Calculated properties

Formula, Space group, System, Method, Remark, Result
a-SiO2 with OH coverage of 4.1 nm⁻², -, "N atom (in C8H25N4Sn; bonded to 2 C and Sn; one of 2 alike) of reacted Sn(NMe2)4 (turned into C8H25N4Sn (with H from the slab, on O)), adsorbed at an areal density of 0.69/nm²", PBEsol ΔSCF on r2SCAN+rVV10 geometries, "not checked against measurements; one small patch, and a learned potential made the glass; the surface is metastable, as it has a lower form; other products may be lower", "N 1s XPS peak shift in binding energy, referenced to the N site bonded to 2 C and Sn in the gas-phase TDMASn precursor -0.19 eV"
a-InGaZnO4 with OH coverage of 6.9 nm⁻², -, "N atom (bonded to 2 C and Zr, and to Ga of the surface; N-C 1.47 to 1.48 Å, N-Zr 2.26 Å, N-surface Ga 2.07 Å) of intact adsorbed ZrCp(NMe2)3, adsorbed at an areal density of 0.86/nm²", PBEsol ΔSCF on r2SCAN+rVV10 geometries, "not checked against measurements; one small patch, and a learned potential made the glass; the surface is metastable, as it has a lower form; at best metastable, as a reacted form is lower", N 1s binding energy shift with respect to N bound to 2 C and one Zr in gas-phase CpZr(NMe2)3 0.75 eV
bare Ru(0001), -, "N atom (bonded to 2 C and Zr, and to Ru of the surface; one of 3 alike) of intact adsorbed Zr(NMe2)4, coverage 0.99 per nm²", RPBE ΔSCF on r2SCAN+rVV10 geometries, not checked against measurements, "shift in nitrogen 1s binding energy from that of nitrogen bonded to 2 C and Zr in gaseous tetrakis(dimethylamino)zirconium, after addition of the adsorbate-free surface's work function 0.70 eV"
Si3N4 film on the Si(111) substrate, -, N atom (bonded to 1 H at 1.02 Å and 3 Si at 1.82 to 1.88 Å; 5.2 Å into the amorphous Si3N4 from the interface) in a stack, HSE06 ΔSCF, atoms' shifts narrowly missed their lab check; one small model of the interface, "N 1s core-electron binding energy shift (ΔCEBE), with the a-Si3N4 interior average set to zero 2.08 eV"
β-Si3N4, P63/m, "Ge on Si's site next to P on Si's site, charge +1, atom: N with 1 P at 1.64 Å, 1 Si at 1.77 Å and 1 Ge at 1.88 Å, 1.6 Å from the defect", HSE06 ΔSCF on r2SCAN geometries, such values missed their lab check, N 1s core-level shift relative to the same site in the perfect crystal 1.34 eV; ΔEB(N 1s) relative to the perfect-crystal N site average 1.44 eV
wurtzite gallium(III) nitride, -, "N self-interstitial complexed with a N self-interstitial, charge 0, atom: N with 4 Ga at 1.86 to 2.03 Å, 2.5 Å from the defect", HSE06 ΔSCF on r2SCAN geometries, such values missed their lab check, "EB(N 1s) − EB(N 1s, perfect crystal) -0.48 eV"
monoclinic HfO2, P21/c, "N on O's site next to Si on Hf's site, charge -1, on the O site with 4 Hf at 2.14 to 2.25 Å, atom: N with 1 Si at 1.76 Å and 3 Hf at 2.22 to 2.30 Å, part of the defect", HSE06 ΔSCF on r2SCAN geometries, such values missed their lab check, N 1s XPS chemical shift vs. N on the O site (q = -1) 0.70 eV
wurtzite aluminum nitride, P6_3mc, "O-for-N substitution complexed with a missing Al atom, charge -2, atom: N with 3 Al at 1.78 to 1.80 Å, 2.1 Å from the defect", PBEsol ΔSCF on r2SCAN geometries, such values missed their lab check, "EB(N 1s) − EB(N 1s, perfect crystal) -2.52 eV"
clean Rh(111) surface, -, "N atom (in C2H6N; bonded to 2 C, and to 2 Rh of the surface) of reacted Sn(NMe2)4 (split into C6H18N3Sn (on Rh) and C2H6N (on Rh)), adsorbed at an areal density of 1.01/nm²", PBEsol ΔSCF on r2SCAN+rVV10 geometries, not checked against measurements; other products may be lower, "Fermi-referenced nitrogen 1s binding energy plus the adsorbate-free surface's work function, minus the 1s binding energy of nitrogen bonded to 2 C and Sn in gaseous Sn(NMe2)4 0.41 eV"
bare Mo(110), -, "N atom (bonded to 2 C and Hf, and to Mo of the surface; one of 3 alike) of intact adsorbed HfCp(NMe2)3, coverage 0.89 per nm²", RPBE ΔSCF on r2SCAN+rVV10 geometries, not checked against measurements, "N 1s core-level shift (CLS) referenced to N with 2 C and one Hf as bonded neighbors in the free CpHf(NMe2)3 molecule, corrected by adding the work function of the adsorbate-free surface 0.43 eV"
SiO2-on-Si3N4 structure, -, N atom (bonded to 4 Si at 1.82 to 1.89 Å; 4.4 Å from the defect's centre; 1.7 Å into the amorphous Si3N4 from the interface) at an O vacancy (charge +2; 1.4 Å into the amorphous SiO2 from the interface) in a stack, HSE06 ΔSCF, atoms' shifts narrowly missed their lab check; one small model of the interface, N 1s XPS peak shift toward higher binding energy from the average position inside the amorphous Si3N4 before the defect is introduced 2.52 eV
"(111)-oriented CoSi2 with a bare surface ending in the atomic planes Si, Co, Si", -, "N atom (bonded to 2 C and Ti) of intact adsorbed Ti(NMe2)4, adsorbed at an areal density of 0.91/nm²", RPBE ΔSCF on r2SCAN+rVV10 geometries, not checked against measurements; the hole is probably overscreened in this small cell, N 1s BE shift vs. N bonded to 2 C and Ti in Ti(NMe2)4(g) (adsorbate-free surface WF added) 0.31 eV